When BaCuAs (space group I41md) is calculated with DFT-PBEsol, the minimum optical phonon frequency ω_min at the Γ point (imaginary modes negative) is 74.62 cm^-1.
When SrMoNiP₂ (space group I4̄m2, No. 119) is calculated with DFT-r2SCAN, the minimum optical phonon frequency ω_min at the Γ point (imaginary modes negative) is 87.86 cm^-1.
When Y2ScRh3 (space group Cmmm) is calculated with DFT-PBEsol, the minimum optical phonon frequency ω_min at the Γ point (imaginary modes negative) is 87.78 cm^-1.
When AgCu₆ (space group Immm, No. 71) is calculated with DFT-PBEsol, the minimum optical phonon frequency ω_min at the Γ point (imaginary modes negative) is 70.49 cm^-1.
We ran EAM (force field) on Pt₄NiCu₅ (space group C2/m, No. 12) and found that its minimum optical phonon frequency ω_min at the Γ point (imaginary modes negative) is 54.32 cm^-1.
We ran DFT-PBEsol on Ba₄PbAt₄ (space group C2/m, No. 12) and found that its minimum optical phonon frequency ω_min at the Γ point (imaginary modes negative) is 21.35 cm^-1.
We ran DFT-PBEsol on ScZrGa₄ (space group Imm2, No. 44) and found that its minimum optical phonon frequency ω_min at the Γ point (imaginary modes negative) is 99.95 cm^-1.
When K₂AgAuTe₂ (space group P6̄m2, No. 187) is calculated with MACE-MPA-0 (machine-learned potential), the minimum optical phonon frequency ω_min at the Γ point (imaginary modes negative) is 24.52 cm^-1.
We ran DFT-PBEsol on Ca₂Ru₃O₈ (space group C2/m, No. 12) (remark: doubtful) and found that its minimum optical phonon frequency ω_min at the Γ point (imaginary modes negative) is 118.7 cm^-1.
We ran DFT-PBEsol on NaGeP (space group P6₃mc, No. 186) and found that its minimum optical phonon frequency ω_min at the Γ point (imaginary modes negative) is 48.49 cm^-1.
When Ra₂YMoO₆ (space group Fm3̄m, No. 225) is calculated with DFT-PBEsol, the minimum optical phonon frequency ω_min at the Γ point (imaginary modes negative) is 85.20 cm^-1.
When Zn₂In₂O₅ (space group R3m, No. 160) is calculated with DFT-PBEsol, the minimum optical phonon frequency ω_min at the Γ point (imaginary modes negative) is 59.30 cm^-1.